Computed values

CHOH adsorbed on Mo(110) with a precoverage of 2.7 N(CH3)2 nm⁻², 1.12 nm² surface supercell; RPBE//rev-vdW-DF2 (remark: the same calculation in rev-vdW-DF2 missed its lab check on clean surfaces; an adsorbed state may be short-lived); change in adsorption energy from the clean surface (positive if weaker) 0.05 eV
COOH adsorbed on Ru(0001) precovered with 1.3 chd per nm², 1.59 nm² cell, chd: 1,3-cyclohexadiene; optB88-vdW//rev-vdW-DF2 (remark: the same calculation in rev-vdW-DF2 missed its lab check on clean surfaces; the search may have missed a lower arrangement of the layer; the clean surface's cell may differ in width); change in adsorption energy from the clean surface (positive if weaker) -0.07 eV
NbF5 adsorbed on a silicon-terminated NbSi2(10-12) slab precovered with 7.8 chlorine atoms per nm², 1.53 nm² surface supercell; RPBE//rev-vdW-DF2 (remark: the same calculation in rev-vdW-DF2 missed its lab check on clean surfaces; the surface itself rearranges; the layer rearranges into a lower form than its reference; a ligand has nearly left the adsorbed molecule; the layer has a lower arrangement that the search missed; it binds differently on the clean surface); change in adsorption energy from the clean surface (positive if weaker) -0.41 eV
MoBr4 adsorbed on a silicon-terminated Mo3Si(110) slab precovered with 14.8 hydrogen atoms per nm², 1.35 nm² surface supercell; r2SCAN+rVV10//rev-vdW-DF2 (remark: the same calculation in rev-vdW-DF2 missed its lab check on clean surfaces; the layer rearranges into a higher form than its reference, and a lower one may exist; an adsorbed state may be short-lived; it may split as it lands); change in adsorption energy from the clean surface (positive if weaker) 0.17 eV
COOH adsorbed on the (111) face of rhodium already covered with 1.9 cyclopentadienyl ligands per square nanometer, 1.57 nm² surface supercell; rev-vdW-DF2 (remark: this method missed its lab check on clean surfaces; the clean surface's cell may differ in width); change in adsorption energy from the clean surface (positive if weaker) -0.09 eV
AlI3 adsorbed on Al-terminated Al3Ti(110) precovered with 17.1 Al per nm², 1.4 nm² cell; optB88-vdW//rev-vdW-DF2 (remark: the same calculation in rev-vdW-DF2 missed its lab check on clean surfaces; the surface itself rearranges; an adsorbed state may be short-lived; it may split as it lands); change in adsorption energy from the clean surface (positive if weaker) 0.71 eV
SiH2I adsorbed on silicon-terminated IrSi(011) (lattice axes b < a < c) with a precoverage of 8.9 Cl per nm², 1.57 nm² surface supercell; RPBE//rev-vdW-DF2 (remark: the same calculation in rev-vdW-DF2 missed its lab check on clean surfaces; an adsorbed state may be short-lived); change in adsorption energy from the clean surface (positive if weaker) 1.28 eV
SiH2Cl2 on Ni/Si-terminated NiSi(111) with 1.9 Me-amd nm⁻² preadsorbed, 1.54 nm² cell, Me-amd: N,N'-dimethylacetamidinate; r2SCAN+rVV10//rev-vdW-DF2 (remark: the same calculation in rev-vdW-DF2 missed its lab check on clean surfaces; an adsorbed state may be short-lived; the search may have missed a lower arrangement of the layer; the clean surface's cell may differ in width); change in adsorption energy from the clean surface (positive if weaker) -0.12 eV